Compound; Symmetry; System; Functional; Result
Hf2TiPt9; P4/mmm; V_Pt⁰ center (site 3 of 4), 24-atom simulation cell; DFT (PBEsol); N(E) within ~0.4 eV of EF 0.439 states/eV per atom
Zr2Ta2Se7S; P3m1; far pair; r2SCAN+D3(BJ); "N(E) within ~0.4 eV of EF 0.351 states/eV per atom; energy of the pair relative to the two isolated defects -0.127 eV"